Relaxed structures from a DFT study of the etch step (*Si)2GeCl2 → the surface without it + GeCl2(g) (GeCl2 leaving; once the site has reacted with 1 HCl) on Si0.5Ge0.5(100)-(2×1), with one Cl on each dimer atom

They can include metastable forms, forms that only their symmetry keeps from distorting, and reference structures, such as a clean host or a free molecule. Many lattices were held, and may come from another functional. Learned potentials proposed many of the starting structures, and made any amorphous part.

A slab (9 Cl, 28 Ge, 17 H and 28 Si atoms), relaxed in r2SCAN+rVV10 with the first 32 atoms held:
82
Lattice="11.0667 0 0 0 11.0667 0 0 0 25" pbc="T T F"
H 3.596 0.844 6.008
H 9.13 0.837 6.005
H 4.705 1.918 6.013
H 10.255 1.961 6.027
H 0.814 3.578 6.035
H 6.37 3.603 6.013
H 1.926 4.693 6.019
H 7.489 4.716 6.039
H 9.122 6.337 6.039
H 3.593 6.367 6
H 4.722 7.495 6.027
H 10.248 7.492 6.04
H 0.82 9.111 6.042
H 6.348 9.117 6.04
H 1.931 10.231 6.012
H 7.464 10.232 6.009
Ge 2.767 0 6.954
Ge 8.3 0 6.954
Si 0 2.767 6.954
Ge 5.533 2.767 6.954
Ge 2.767 5.533 6.954
Si 8.3 5.533 6.954
Si 0 8.3 6.954
Si 5.533 8.3 6.954
Si 1.383 1.383 8.337
Ge 6.917 1.383 8.337
Si 4.15 4.15 8.337
Ge 9.683 4.15 8.337
Si 1.383 6.917 8.337
Si 6.917 6.917 8.337
Ge 4.15 9.683 8.337
Ge 9.683 9.683 8.337
Si 2.727 2.802 9.664
Si 0.052 5.513 9.698
Ge 5.55 5.536 9.718
Ge 2.742 8.294 9.74
Si 8.253 8.302 9.693
Si 5.544 11.048 9.721
Ge -0.001 0.029 9.757
Ge 8.316 2.755 9.783
Ge 4.108 1.383 11.001
Ge 9.661 6.894 10.997
Si 1.37 4.12 11.109
Si 6.944 4.182 11.093
Si 1.378 9.69 11.094
Si 9.68 1.37 11.188
Ge 4.195 6.959 11.185
Ge 6.9 9.665 11.183
Ge 5.546 2.771 12.383
Si 8.312 5.543 12.42
Ge 11.031 8.294 12.423
Si 2.761 11.042 12.392
Si 0.015 2.707 12.491
Ge 2.779 5.515 12.521
Ge 8.312 0.004 12.656
Si 5.531 8.326 12.677
Si 1.389 1.288 13.785
Ge 9.668 4.112 13.821
Ge 4.225 4.143 13.899
Si 6.966 6.833 13.882
Ge 1.393 6.953 13.887
Si 9.775 9.648 13.945
Si 4.1 9.814 13.911
Ge 6.781 1.413 14.001
Ge 3.162 2.288 15.03
Si 10.844 5.726 15.079
H 9.759 6.745 15.072
Ge 2.252 8.883 15.124
Si 0.486 10.621 15.112
Si 4.871 0.573 15.2
Ge 7.765 3.315 15.165
Si 6.036 5.089 15.155
Ge 8.337 8.251 15.287
Cl 6.806 9.629 16.02
Cl 11.042 0.089 17.018
Cl 2.544 2.847 17.029
Cl 0.237 5.243 16.99
Cl 5.539 5.643 17.057
Cl 8.296 2.866 17.214
Cl 2.754 8.373 17.169
Cl 4.928 0.484 17.255
Cl 8.926 7.674 17.296

A slab (9 Cl, 28 Ge, 17 H and 28 Si atoms), relaxed in r2SCAN+rVV10 with the first 32 atoms held:
82
Lattice="11.0667 0 0 0 11.0667 0 0 0 25" pbc="T T F"
H 3.596 0.844 6.008
H 9.13 0.837 6.005
H 4.705 1.918 6.013
H 10.255 1.961 6.027
H 0.814 3.578 6.035
H 6.37 3.603 6.013
H 1.926 4.693 6.019
H 7.489 4.716 6.039
H 9.122 6.337 6.039
H 3.593 6.367 6
H 4.722 7.495 6.027
H 10.248 7.492 6.04
H 0.82 9.111 6.042
H 6.348 9.117 6.04
H 1.931 10.231 6.012
H 7.464 10.232 6.009
Ge 2.767 0 6.954
Ge 8.3 0 6.954
Si 0 2.767 6.954
Ge 5.533 2.767 6.954
Ge 2.767 5.533 6.954
Si 8.3 5.533 6.954
Si 0 8.3 6.954
Si 5.533 8.3 6.954
Si 1.383 1.383 8.337
Ge 6.917 1.383 8.337
Si 4.15 4.15 8.337
Ge 9.683 4.15 8.337
Si 1.383 6.917 8.337
Si 6.917 6.917 8.337
Ge 4.15 9.683 8.337
Ge 9.683 9.683 8.337
Si 2.722 2.804 9.66
Si 0.04 5.522 9.704
Ge 5.549 5.53 9.719
Si 8.264 8.293 9.686
Si 5.565 11.023 9.703
Ge 0.011 0.032 9.763
Ge 8.319 2.777 9.781
Ge 2.722 8.291 9.762
Ge 4.115 1.351 10.947
Ge 9.637 6.884 11.024
Si 1.361 4.131 11.106
Si 6.956 4.202 11.11
Si 1.342 9.681 11.146
Si 9.736 1.436 11.167
Ge 4.179 6.934 11.185
Ge 6.912 9.637 11.17
Ge 5.542 2.736 12.32
Si 2.797 11.036 12.375
Ge 8.36 0.049 12.54
Ge 2.744 5.499 12.541
Si 8.288 5.572 12.486
Ge 10.969 8.263 12.509
Si 0.047 2.762 12.553
Si 5.566 8.244 12.649
Si 1.507 1.334 13.794
Ge 4.181 4.036 13.847
Si 4.156 9.745 13.829
Ge 6.865 1.42 13.896
Ge 9.691 4.205 13.889
Ge 1.358 6.927 13.947
Si 9.834 9.858 13.927
Si 6.978 6.87 13.977
Si 5.969 5.02 14.984
Si 5.063 0.432 15.092
Ge 3.328 2.158 15.105
Ge 7.761 3.323 15.132
Ge 2.31 8.874 15.088
Si 0.629 10.687 15.081
Si 10.821 5.794 15.255
H 9.835 6.843 15.594
Cl 8.638 9.562 15.67
Ge 6.782 7.847 16.336
Cl 5.227 5.489 16.887
Cl 5.53 0.006 17.044
Cl 0.19 0.179 16.999
Cl 0.508 4.956 16.954
Cl 2.937 2.548 17.199
Cl 8.204 2.833 17.195
Cl 2.808 8.411 17.152
Cl 8.24 6.828 17.642

A slab (9 Cl, 28 Ge, 17 H and 28 Si atoms), relaxed in r2SCAN+rVV10 with the first 32 atoms held:
82
Lattice="11.0667 0 0 0 11.0667 0 0 0 25" pbc="T T F"
H 3.596 0.844 6.008
H 9.13 0.837 6.005
H 4.705 1.918 6.013
H 10.255 1.961 6.027
H 0.814 3.578 6.035
H 6.37 3.603 6.013
H 1.926 4.693 6.019
H 7.489 4.716 6.039
H 9.122 6.337 6.039
H 3.593 6.367 6
H 4.722 7.495 6.027
H 10.248 7.492 6.04
H 0.82 9.111 6.042
H 6.348 9.117 6.04
H 1.931 10.231 6.012
H 7.464 10.232 6.009
Ge 2.767 0 6.954
Ge 8.3 0 6.954
Si 0 2.767 6.954
Ge 5.533 2.767 6.954
Ge 2.767 5.533 6.954
Si 8.3 5.533 6.954
Si 0 8.3 6.954
Si 5.533 8.3 6.954
Si 1.383 1.383 8.337
Ge 6.917 1.383 8.337
Si 4.15 4.15 8.337
Ge 9.683 4.15 8.337
Si 1.383 6.917 8.337
Si 6.917 6.917 8.337
Ge 4.15 9.683 8.337
Ge 9.683 9.683 8.337
Si 5.527 0 9.706
Si 2.729 2.801 9.665
Si 0.074 5.493 9.685
Ge 5.546 5.534 9.721
Si 8.25 8.306 9.676
Ge 0.008 0.031 9.763
Ge 8.325 2.753 9.805
Ge 2.744 8.285 9.764
Ge 9.686 6.887 10.931
Ge 4.102 1.394 11.017
Si 1.391 4.11 11.124
Si 6.956 4.21 11.104
Si 1.373 9.694 11.118
Ge 6.875 9.686 11.13
Si 9.723 1.379 11.215
Ge 4.19 6.924 11.219
Ge 5.531 2.817 12.387
Si 8.327 5.621 12.397
Ge 10.974 8.289 12.405
Si 2.759 11.052 12.423
Si 0.056 2.73 12.548
Ge 2.756 5.494 12.594
Si 5.573 8.317 12.645
Ge 8.333 11.021 12.605
Ge 9.707 4.225 13.803
Si 1.359 1.225 13.873
Ge 6.861 1.435 13.896
Ge 1.293 6.94 13.899
Si 7.262 7.153 13.864
Si 9.458 9.347 13.926
Si 4.101 9.743 13.885
Ge 4.285 4.182 13.995
Si 5.029 0.479 15.069
Ge 7.829 3.352 15.081
Si 6.249 5.255 15.078
Ge 2.186 8.865 15.093
Si 0.273 10.463 15.081
Ge 3.267 2.181 15.157
Si 10.857 5.712 15.256
H 9.876 6.611 15.918
Cl 0.813 4.668 16.683
Cl 11.015 0.059 16.988
Ge 6.2 8.491 17.002
Cl 5.585 0.132 17.052
Cl 8.366 2.936 17.142
Cl 5.781 5.554 17.077
Cl 2.698 8.375 17.151
Cl 8.42 8.78 17.2
Cl 2.996 2.376 17.302
Cl 5.745 8.413 19.14

A slab (7 Cl, 27 Ge, 17 H and 28 Si atoms), relaxed in r2SCAN+rVV10 with the first 32 atoms held:
79
Lattice="11.0667 0 0 0 11.0667 0 0 0 25" pbc="T T F"
H 3.596 0.844 6.008
H 9.13 0.837 6.005
H 4.705 1.918 6.013
H 10.255 1.961 6.027
H 0.814 3.578 6.035
H 6.37 3.603 6.013
H 1.926 4.693 6.019
H 7.489 4.716 6.039
H 9.122 6.337 6.039
H 3.593 6.367 6
H 4.722 7.495 6.027
H 10.248 7.492 6.04
H 0.82 9.111 6.042
H 6.348 9.117 6.04
H 1.931 10.231 6.012
H 7.464 10.232 6.009
Ge 2.767 0 6.954
Ge 8.3 0 6.954
Si 0 2.767 6.954
Ge 5.533 2.767 6.954
Ge 2.767 5.533 6.954
Si 8.3 5.533 6.954
Si 0 8.3 6.954
Si 5.533 8.3 6.954
Si 1.383 1.383 8.337
Ge 6.917 1.383 8.337
Si 4.15 4.15 8.337
Ge 9.683 4.15 8.337
Si 1.383 6.917 8.337
Si 6.917 6.917 8.337
Ge 4.15 9.683 8.337
Ge 9.683 9.683 8.337
Si 5.522 0.006 9.707
Si 2.728 2.802 9.668
Si 0.076 5.488 9.682
Ge 5.551 5.526 9.721
Si 8.248 8.309 9.676
Ge 0.005 0.032 9.758
Ge 8.327 2.753 9.809
Ge 2.749 8.279 9.763
Ge 9.683 6.879 10.92
Ge 4.099 1.4 11.025
Si 1.386 4.105 11.129
Si 6.95 4.201 11.114
Si 1.371 9.691 11.1
Ge 6.878 9.701 11.128
Si 9.726 1.379 11.221
Ge 4.191 6.906 11.22
Ge 5.532 2.809 12.412
Si 8.334 5.616 12.394
Ge 10.981 8.281 12.385
Si 2.739 11.054 12.408
Si 0.052 2.729 12.567
Ge 2.76 5.473 12.603
Si 5.569 8.323 12.626
Ge 8.33 11.036 12.614
Ge 9.688 4.219 13.824
Si 7.24 7.134 13.841
Si 4.086 9.746 13.841
Si 1.361 1.22 13.889
Ge 6.853 1.431 13.933
Ge 1.292 6.934 13.886
Si 9.469 9.345 13.892
Ge 4.281 4.166 14.027
Si 5.053 0.396 15.1
Ge 7.797 3.374 15.119
Si 6.22 5.298 15.122
Ge 2.198 8.851 15.078
Si 0.275 10.433 15.065
Ge 3.299 2.122 15.184
Si 10.875 5.697 15.255
H 9.917 6.586 15.964
Cl 0.873 4.633 16.641
Cl 5.612 10.853 16.976
Cl 10.933 11.016 16.989
Cl 5.733 5.765 17.058
Cl 2.672 8.352 17.139
Cl 8.363 2.962 17.176
Cl 3.005 2.286 17.331
